DFT-PBEsol run on PtFe4Ni3 [C2] finished: cell parameter a = 5.068 angstrom, lattice constant b = 10.14 angstrom, unit cell dimension c = 4.369 angstrom, calculated density = 10.72 g/cm^3, average distance from each atom to its closest neighbor = 2.458 angstrom, conventional unit cell angle β = 124.9 °
DFT-r2SCAN run on YNi4B [P6/mmm], at p = 10 GPa finished: cell parameter a = 4.859 angstrom, unit cell dimension c = 6.781 angstrom, calculated density = 8.012 g/cm^3, average distance from each atom to its closest neighbor = 2.204 angstrom, minimum first-shell distance around B = 2.001 angstrom, first-shell B bond distance (max.) = 2.001 angstrom
DFT-HSE06 run on Sr2HgAsSb [Cmc2_1], (001) plane strained biaxially by +1% finished: cell parameter a = 4.654 angstrom, lattice constant b = 17.16 angstrom, unit cell dimension c = 7.932 angstrom, calculated density = 6.002 g/cm^3, average distance from each atom to its closest neighbor = 2.946 angstrom, minimum first-shell distance around Hg = 2.777 angstrom
r2SCAN+D3(BJ) run on Hf2VS2Se4 [Cm], (001) plane strained biaxially by +2% finished: cell parameter a = 19.07 angstrom, lattice constant b = 3.681 angstrom, unit cell dimension c = 5.957 angstrom, calculated density = 6.260 g/cm^3, average distance from each atom to its closest neighbor = 2.533 angstrom, minimum first-shell distance around Se = 2.489 angstrom